{"formula": "Ga2O3 (amorphous)", "case": "H atom (neighbours Ga at 1.52 Å (which has 3 O); nearest O at 2.44 and 2.44 Å) at an O vacancy holding two H (charge 0; as two H on metals; the missing O was bonded to 3 Ga; nearest metals Ga at 1.9 Å, Ga at 2.2 Å, Ga at 2.6 Å, Ga at 2.7 Å and Ga at 2.9 Å)", "xc": "HSE06 on r2SCAN geometries", "remark": "such values missed their lab check, which had only other elements; a learned potential made the glass", "quadrupolar coupling C_Q(²H) [MHz]": 0.093, "asymmetry parameter η of the electric field gradient tensor": 0.10}
{"formula": "HfO4Zr", "sg": "Pc, #7", "case": "vacancy–lanthanum defect pair (V_O–La_Zr), ordered phase of the alloy, minimum-energy defect configuration at each q", "xc": "HSE", "remark": "not checked against measurements", "relaxation volume for q = -1, EF at the VBM [Å^3]": 9.4, "V_rel (q = -1, EF = CBM) [Å^3]": 7.7, "change in formation energy per unit tensile biaxial strain in the (001) plane for charge state -1 with the Fermi level at the valence band maximum [meV/%]": -166, "strain derivative of the defect formation energy under uniaxial tension along [100], charge state -1, Fermi level at the VBM [meV/%]": -21}
{"formula": "amorphous 2:3:1 indium-gallium-zinc oxide", "case": "O atom (bonded to 2 Ga and 1 Zn; 3.06 Å from the defect) at an O vacancy with one H 3.9 Å away (charge -1; as H on metal; the missing O was bonded to 1 In, 2 Ga and 1 Zn; the metals nearest to the vacant site are Zn at 1.5 Å, Ga at 1.8 Å, Ga at 2.1 Å, Zn at 2.6 Å and In at 3.6 Å)", "xc": "LAK on r2SCAN geometries", "remark": "such values missed their lab check; a learned potential made the glass; metals trap two of the electrons, and in HSE06 such forms are almost never as stable as charge +1", "oxygen-17 quadrupolar coupling C_Q [MHz]": 4.63}
{"formula": "reactant complex (RC) of Nb(N(CH3)2)5 + H2O2 → Nb(N(CH3)2)4(OOH) + HN(CH3)2, a gas-phase protolysis", "case": "2S+1 = 1", "xc": "ωB97X-D3(BJ)", "interatomic distance R(Nb-N) for the bond cleaved during the reaction [Å]": 2.13, "MBO of the Nb–N bond that breaks in the reaction": 0.66, "interatomic distance R(H-O) for the bond cleaved during the reaction [Å]": 1.01, "MBO of the H–O bond that breaks in the reaction": 0.87, "d(Nb–O) for the bond formed by the reaction [Å]": 2.52, "Mayer bond order for the niobium–oxygen bond established in the course of the reaction": 0.42}
{"formula": "ZB AsGa", "case": "hydrogen–selenium defect pair (H_i–Se_As), charge 0, atom: As with 4 Ga at 2.42 to 2.46 Å, 3.0 Å from the defect", "xc": "HSE06 ΔSCF on r2SCAN geometries", "remark": "such values missed their lab check; one k-point can split like atoms by about 0.3 eV", "As 3d BE shift vs. pristine crystal [eV]": -0.14}
{"formula": "amorphous In2O3", "case": "O atom (bonded to 3 In; 3.58 Å from the defect) at an O vacancy holding two H (charge 0; as two H on metals; the missing O was bonded to 3 In; nearest metals In at 2.2 Å, In at 2.3 Å, In at 2.4 Å, In at 3.2 Å and In at 3.2 Å)", "xc": "HSE06 on r2SCAN geometries", "remark": "such values missed their lab check; a learned potential made the glass", "oxygen-17 quadrupolar coupling C_Q [MHz]": 5.01}
{"formula": "bare, unpassivated (100) MgO", "case": "C atom (in C5HF6O2; bonded to 3 F and C; one of 2 alike) of reacted hexafluoroacetylacetone (enol) (split into C5HF6O2 (on Mg) and H (on O)), 0.71 nm⁻² coverage", "xc": "HSE06 ΔSCF on r2SCAN+rVV10 geometries", "remark": "its lab check passed, but had no case like this; other products may be lower; less sure, as electrons probably drifted into a level that the hole pulls down", "C 1s core ionization energy (relative to the vacuum level of the surface with no adsorbate, calibrated using one experimental peak) [eV]": 297.46}
{"formula": "V-doped Σ11 (332)[1-10] symmetric tilt grain boundary in bcc Mo", "case": "A = 0.93 nm² per solute", "xc": "GGA-PBEsol", "remark": "only its sign in r2SCAN was checked against measurements", "Rice-Wang embrittlement energy per solute atom, signed negative for embrittlers and positive for cohesion enhancers, solute at its lowest-energy site on either fracture surface [eV]": -0.17}
{"formula": "gaseous CaS", "case": "name: calcium monosulfide", "xc": "binary-encounter-Bethe (BEB) theory on Hartree-Fock orbitals with an ωB97M-V threshold", "remark": "this method missed its lab check", "maximum total electron ionization cross section σ_max [Å²]": 13.1}
{"formula": "Hf0.5Zr0.5O2 in the polar orthorhombic phase (space group Pca2_1, No. 29) with uncompensated V_O on 1.56% of O sites", "case": "film orientation (111), biaxial strain 0%, one Hf16Zr16O63 SQS, switching path: uniform, polar ↔ spacer layer swap", "xc": "r2SCAN+rVV10", "mean distance moved by the anions relative to the cations [Å]": 0.578, "Z* of an anion averaged over its travel [e]": -1.99}
{"formula": "CW", "sg": "P-6m2, #187", "case": "free-standing 0.71 nm thick (0001) film, 5 atomic layers, W-terminated on both sides, ordered F adlayer of 6.8 atoms/nm² on the top surface, T = 300 K, transport along [11-20], projected onto atomic spheres", "xc": "r²SCAN", "ballistic conductance fraction on the F adatoms [%]": 1.2, "fraction of the ballistic conductance carried by layer 1 from the top (W) [%]": 34.6, "fraction of the ballistic conductance carried by layer 2 from the top (C) [%]": 1.2, "fraction of the ballistic conductance carried by layer 3 from the top (W) [%]": 22.1, "fraction of the ballistic conductance carried by layer 4 from the top (C) [%]": 3.5, "fraction of the ballistic conductance carried by layer 5 from the top (W) [%]": 37.4}
{"formula": "(100)-oriented Si0.5Ge0.5 with a bare surface (tilted dimers, p(2×2) superstructure)", "case": "C atom (bonded to H, 2 C and O) of intact adsorbed iPrOH, 0.82 nm⁻² coverage", "xc": "r2SCAN on r2SCAN+rVV10 geometries", "remark": "one random arrangement of the alloy; less sure, as electrons probably drifted into a level that the hole pulls down", "q_Bader(C) with the core hole (hole charge included) [e]": -0.69, "Bader electron gain ΔN of the adsorbate in response to core ionization (overestimates the transferred charge)": 0.25}
{"formula": "amorphous 1:1:4 indium-gallium-zinc oxide", "case": "Zn atom (bonded to 4 O; 2.86 Å from the defect) at interstitial H (charge +1; as a hydroxyl; nearest metals Zn at 2.3 Å, Ga at 2.6 Å, Ga at 2.7 Å, In at 2.9 Å and Zn at 2.9 Å)", "xc": "r²SCAN", "remark": "such values missed their lab check; a learned potential made the glass", "zinc-67 quadrupolar coupling C_Q [MHz]": -16.5, "asymmetry parameter η of the electric field gradient tensor": 0.74}
{"formula": "SiH2Cl2 + GeH2 → GeH2ClSiH2Cl (insertion, gas phase)", "xc": "ωB97X-D3(BJ)", "entropy change from separated reactants to the transition state on the singlet potential energy surface at 298 K and 1 bar [J/(mol K)]": -151.4, "ZPE correction to the singlet barrier height measured from the isolated reactants [kJ mol⁻¹]": 9.4}
{"formula": "amorphous CaMgSi2O6", "case": "reaction Si-O + NH3 → Si-NH2 + H-O of one molecule with one Si-O bond, at one 1.62 Å bond picked for a low transition state, with the attacked Si bonded to 4 O, and the leaving O to 1 Si, 2 Mg and 1 Ca at angles of 77°, 96° and 147° to the bond", "xc": "r2SCAN on r2SCAN+rVV10 geometries", "remark": "barely checked against measurements; a learned potential made the glass; other bonds change too; probably about 0.2 eV too low, to judge by coupled cluster on molecules; the search is unsure in glasses with a metal; the highest of 3 saddles; the attacked bond doesn't fully break", "reaction barrier measured from the free molecule and the empty glass [eV]": 1.36}
{"formula": "aqueous conversion of [Ti(C6H4O2)(H2O)4]⁺ (octahedral, doublet, ligand bound by 2 phenolic O) to [Ti(C6H5O2)(OH)(H2O)4]⁺ (octahedral, doublet, ligand bound by 1 phenolic O, protonated at phenolic O)", "case": "balanced by liquid water; ligand, in any protonation state: catecholate", "xc": "ωB97M-V/SMD//B3LYP-D4 with 12 explicit outer waters and a learned potential's vibrations", "remark": "not checked against measurements; unsure by about 10 kJ/mol", "standard Gibbs energy change (ΔG°, 25 °C) [kJ mol⁻¹]": 30.0}